r2SCAN+rVV10 predicts that tetragonal BaCoGeO [P4/nmm] has a ρ_calc of 6.85 g/cm^3, an energy relative to competing phases of 86 meV atom⁻¹, a cohesive energy of 4.93 eV atom⁻¹ and an electronic density of states at the Fermi level N(EF) of 0.22 per eV per atom.
r2SCAN+rVV10 gives monoclinic RbBa₂AgHg₂Se₂S₂F₂ [Cm] a ρ_calc of 6.25 g/cm^3 and a cohesive energy of 3.70 eV atom⁻¹.
r2SCANh predicts that monoclinic Zn₇AuTa₁₆O₄₈ [C2/m] has a ρ_calc of 8.64 g/cm^3 and an energy relative to competing phases of 29 meV atom⁻¹.
DFT-PBEsol gives Nb3WIr2Pt6 [Pmm2] a ρ_calc of 18.34 g/cm^3, an energy relative to competing phases of 37 meV atom⁻¹ and an electronic density of states at the Fermi level N(EF) of 0.55 per eV per atom.
DFT-PBEsol predicts that Y6PtCu23Zn6 [P3m1] has a ρ_calc of 8.30 g/cm^3, an energy relative to competing phases of 14 meV atom⁻¹ and an electronic density of states at the Fermi level N(EF) of 0.52 per eV per atom.
DFT (r2SCAN) predicts that AuW2N3 [P-6m2] has a ρ_calc of 14.76 g/cm^3, a cohesive energy of 5.96 eV atom⁻¹ and an electronic density of states at the Fermi level N(EF) of 0.31 per eV per atom.
r2SCAN+rVV10 gives KSc15B24 [P-62m] a ρ_calc of 2.96 g/cm^3, an energy relative to competing phases of 77 meV atom⁻¹, a cohesive energy of 6.14 eV atom⁻¹ and an electronic density of states at the Fermi level N(EF) of 0.43 per eV per atom.
DFT (r2SCAN) predicts that tetragonal URh₆Sn [P4/mmm] has a ρ_calc of 13.04 g/cm^3, an energy relative to competing phases of -12 meV atom⁻¹, a cohesive energy of 5.68 eV atom⁻¹ and an electronic density of states at the Fermi level N(EF) of 0.76 per eV per atom.
DFT-PBEsol predicts that rhombohedral Sc₄Ti₃WN₈ [R-3m] has a ρ_calc of 6.35 g/cm^3, an energy relative to competing phases of 6 meV atom⁻¹ and an electronic density of states at the Fermi level N(EF) of 0.33 per eV per atom.
r2SCAN+U predicts that Cu2Ti4O9 [C2/m] has a ρ_calc of 3.80 g/cm^3 and an energy relative to competing phases of 73 meV atom⁻¹.
DFT (r2SCAN) predicts that monoclinic Rb₃Ba₁₀Cu₂Nb₁₅O₅₀ [P2/m] has a ρ_calc of 5.32 g/cm^3, an energy relative to competing phases of 29 meV atom⁻¹ and a cohesive energy of 6.32 eV atom⁻¹.
hybrid DFT (HSE06) predicts that triclinic Ba₁₂Sr₄Ca₇Mo₈O₄₅(BO₃) [P1] has a ρ_calc of 5.47 g/cm^3 and an energy relative to competing phases of 29 meV atom⁻¹.
DFT (r2SCAN) predicts that monoclinic SmTiO₂N [P2₁] has a ρ_calc of 6.88 g/cm^3.
DFT (r2SCAN) predicts that orthorhombic NaTl₃Ag₂Mg₂Hg₂S₁₀ [C222] has a ρ_calc of 5.28 g/cm^3 and a cohesive energy of 2.93 eV atom⁻¹.
DFT (r2SCAN) gives Zr3Zn2Si3 [Pmma] a ρ_calc of 5.98 g/cm^3, an energy relative to competing phases of 72 meV atom⁻¹, a cohesive energy of 4.92 eV atom⁻¹ and an electronic density of states at the Fermi level N(EF) of 0.33 per eV per atom.
r2SCAN+rVV10 predicts that AsS3 [R-3c] has a ρ_calc of 2.58 g/cm^3 and a cohesive energy of 3.11 eV atom⁻¹.